Simulation summary

## β-Si3N4(0001) with 6.0 NH2 and 6.0 NH per nm², after Cl-for-NH2 exchange at 0.7 per nm², surface area of 1.50 nm² per cell
r2SCAN+rVV10 results
remark: from a provisional projection
arithmetic mean of the Cl-Si ICOHP over added Cl atoms bonded to 1 Si: -6.88 eV
average Cl–Si ICOBI of added Cl atoms coordinated to 1 Si: 0.78

## Si(110), with one H on each top Si atom, after replacing 4.8 H per nm² by Cl, 1.25 nm² cell
r2SCAN+rVV10 results
remark: from a provisional projection
arithmetic mean of the Cl-Si ICOHP over added Cl atoms bonded to 1 Si: -6.86 eV
average Cl–Si ICOBI of added Cl atoms coordinated to 1 Si: 0.87